Simulation summary

Calculations on the (110) surface of anatase HfO2 (space group I41/amd) (8.4 Å film) with DFT (PBEsol) yield an ionization potential (IP) of 6.36 eV.
Calculations on InNOZn (010) (space group Pmc21) (5.8 Å film) with r2SCAN+D4 (remark: doubtful: the cells may differ in a second way, such as a distortion that only some of them made, so their differences needn't come from the stated change) yield an ionization potential (IP) of 5.42 eV.